Σ13(320) grain boundary in Cu with substitutional S at the loose site by r²SCAN (our DFT code, on a learned potential's structure) → specific resistance 0.726 fΩ m²
Σ5(100) twist GB of Cu with its roomy and tight lattice sites both vacant by LDA (SIESTA, on a learned potential's structure, single-ζ, mesh ang: 36, reach ang: 11, transmission mesh ang: 130) → specific resistance 0.228 fΩ m²